| compound | space group | system | functional | result |
|---|---|---|---|---|
| YGaAl2N4 | P-42m | +1.8% shear deformation between [110] and [001] | PBEsol | average nearest-neighbor distance 1.966 Å; shortest Al–neighbor distance in the first coordination shell 1.927 Å; distance from Al to its farthest first-shell neighbor 1.935 Å |
| MnFeCoSn | F-43m | lattice fixed to that of MnFeCoGa | PBEsol | average nearest-neighbor distance 2.445 Å; mean distance between the tin site and the 8 closest atoms 2.445 Å |
| HfZr2Nb2N5 | I4mm | lattice fixed to that of HfTa2Nb2N5 | PBEsol | average nearest-neighbor distance 2.185 Å; mean distance between the zirconium site and the 6 closest atoms 2.207 Å |
| Ca2AsVO6 | I4/m | lattice fixed to that of Ca2SbVO6 | PBE | average nearest-neighbor distance 2.056 Å; mean distance between the arsenic site and the 6 closest atoms 1.938 Å |
| Al3As2Sb | P3m1 | lattice fixed to that of Ga3As2Sb | PBEsol | average nearest-neighbor distance 2.481 Å; mean distance between the aluminum site and the 4 closest atoms 2.522 Å |
| ordered Ta0.5Nb0.5P | Pmm2 | +1% strain along [100], no Poisson relaxation | PBEsol | average nearest-neighbor distance 2.525 Å; shortest P–neighbor distance in the first coordination shell 2.522 Å; distance from P to its farthest first-shell neighbor 2.530 Å |
| GeSb2S4 | - | sheet | rev-vdW-DF2 | average nearest-neighbor distance 2.656 Å; out-of-plane distance between the outermost atoms 10.07 Å; unit-cell edge length a 3.843 Å; mean distance between the S site and its first-shell neighbors 2.725 Å |
| CuPt-ordered In0.5Ga0.5As | R3m | (0001) biaxial strain, ε∥ = +2.4%, ε⊥ = 0 | PBE | average nearest-neighbor distance 2.573 Å; shortest As–neighbor distance in the first coordination shell 2.506 Å; distance from As to its farthest first-shell neighbor 2.699 Å |
| ordered Sc1.5Al1.5YN4 | Cm | lattice fixed to that of Sc3In2Al3N8 | r2SCAN | average nearest-neighbor distance 2.059 Å; mean distance between the yttrium site and the 6 closest atoms 2.283 Å |
| WS2 | P63/mmc | +2% biaxial strain in the (0001) plane, other dimensions held | PBE+D3(BJ) | average nearest-neighbor distance 2.421 Å; shortest W–neighbor distance in the first coordination shell 2.421 Å; distance from W to its farthest first-shell neighbor 2.421 Å |
| InSbTe3 | - | two-dimensional crystal, biaxial in-plane strain ε = +0.8% | PBEsol | average nearest-neighbor distance 2.960 Å; out-of-plane distance between the outermost atoms 6.997 Å; shortest Te–neighbor distance in the first coordination shell 2.862 Å; distance from Te to its farthest first-shell neighbor 3.128 Å |
| ordered GaTe0.25Se0.75 | P3m1 | +2.25% shear deformation between [1-100] and [0001] | PBE+D3(BJ) | average nearest-neighbor distance 2.491 Å; shortest Te–neighbor distance in the first coordination shell 2.619 Å; distance from Te to its farthest first-shell neighbor 2.623 Å |
| Cu2ZnSnSe4 | I-42m | on the lattice of Cu2CdSnSe4 | PBEsol | average nearest-neighbor distance 2.468 Å; mean distance between the zinc site and the 4 closest atoms 2.516 Å |
| CoSBr | - | two-dimensional crystal | LDA | average nearest-neighbor distance 2.244 Å; out-of-plane distance between the outermost atoms 5.331 Å; unit-cell edge length a 3.325 Å; unit-cell parameter b 4.292 Å; mean distance between the cobalt site and the 6 closest atoms 2.255 Å |
| kappa-Al2O3 | - | +1.5% shear deformation between [001] and [010] | PBE | average nearest-neighbor distance 1.814 Å; shortest O–neighbor distance in the first coordination shell 1.757 Å; distance from O to its farthest first-shell neighbor 2.310 Å |
| ordered Ge0.125Si0.875 | Pm | lattice fixed to that of SnSi7 | r2SCAN | average nearest-neighbor distance 2.404 Å; mean distance between the germanium site and the 4 closest atoms 2.442 Å |
| spinel Ni3O4 | - | +1.2% shear deformation between [001] and [110] | PBEsol | average nearest-neighbor distance 1.890 Å; shortest O–neighbor distance in the first coordination shell 1.875 Å; distance from O to its farthest first-shell neighbor 1.929 Å |
| HfSSe | R3m | lattice fixed to that of MoSSe | PBE+D3(BJ) | average nearest-neighbor distance 2.520 Å; mean distance between the hafnium site and the 6 closest atoms 2.551 Å |
| ordered In0.75Ga0.25As0.25Sb0.75 | Pmm2 | +5.4% shear deformation between [100] and [010] | r2SCAN | average nearest-neighbor distance 2.722 Å; shortest Sb–neighbor distance in the first coordination shell 2.685 Å; distance from Sb to its farthest first-shell neighbor 2.814 Å |
| Al2PCl | P-6m2 | lattice fixed to that of Ga2PCl | rev-vdW-DF2 | average nearest-neighbor distance 2.471 Å; mean distance between the aluminum site and the 3 closest atoms 2.471 Å |
| Pt3NiGe2Si2 | Pm | +4.5% shear deformation between [010] and [100] | PBEsol | average nearest-neighbor distance 2.402 Å; shortest Ge–neighbor distance in the first coordination shell 2.421 Å; distance from Ge to its farthest first-shell neighbor 2.850 Å |
| ordered Sb2S0.5SeTe1.5 | Cm | (001) biaxial strain, ε∥ = +2%, ε⊥ = 0 | PBE+D3(BJ) | average nearest-neighbor distance 2.911 Å; shortest Se–neighbor distance in the first coordination shell 2.783 Å; distance from Se to its farthest first-shell neighbor 3.018 Å |
| GaAl2N3 | P3m1 | lattice fixed to that of ScAl2N3 | PBEsol | average nearest-neighbor distance 1.957 Å; mean distance between the gallium site and the 4 closest atoms 1.991 Å |
| Ti3VO8 | Cm | +2% biaxial strain in the (001) plane, other dimensions held | PBEsol | average nearest-neighbor distance 1.855 Å; shortest V–neighbor distance in the first coordination shell 1.790 Å; distance from V to its farthest first-shell neighbor 2.125 Å |
| WTiC2 | P3m1 | lattice fixed to that of WSiC2 | PBE | average nearest-neighbor distance 1.965 Å; mean distance between the titanium site and the 4 closest atoms 1.971 Å |
| ordered Sn1.5Si1.5C | P3m1 | lattice fixed to that of Ge3Si3C2 | PBEsol | average nearest-neighbor distance 2.080 Å; mean distance between the Sn site and its first-shell neighbors 2.468 Å |
| Mn2AsP2 | P63/mmc | (11-20) biaxial strain, ε∥ = +2.25%, ε⊥ = 0 | rev-vdW-DF2 | average nearest-neighbor distance 2.311 Å; shortest As–neighbor distance in the first coordination shell 2.487 Å; distance from As to its farthest first-shell neighbor 2.507 Å |
| Ti2NbVSi8 | C222 | +4.5% shear strain between [010] and [100] | PBEsol | average nearest-neighbor distance 2.495 Å; shortest Ti–neighbor distance in the first coordination shell 2.520 Å; distance from Ti to its farthest first-shell neighbor 2.781 Å |
| tetragonal perovskite BaTiO3 | - | (100) biaxial strain, ε∥ = +1.5%, ε⊥ = 0 | PBEsol | average nearest-neighbor distance 2.085 Å; shortest Ti–neighbor distance in the first coordination shell 1.818 Å; distance from Ti to its farthest first-shell neighbor 2.295 Å |
| AgInSeTe | I212121 | -2.4% biaxial strain in the (001) plane, other dimensions held | PBE | average nearest-neighbor distance 2.668 Å; shortest Te–neighbor distance in the first coordination shell 2.756 Å; distance from Te to its farthest first-shell neighbor 2.792 Å |
| Na4AsBr | I4/mmm | (001) biaxial strain, ε∥ = -3%, ε⊥ = 0 | PBE | average nearest-neighbor distance 3.008 Å; shortest As–neighbor distance in the first coordination shell 3.008 Å; distance from As to its farthest first-shell neighbor 3.008 Å |
| L12 PtNi3 | - | lattice fixed to that of PtCu3 | PBE | average nearest-neighbor distance 2.638 Å; mean distance between the nickel site and the 12 closest atoms 2.638 Å |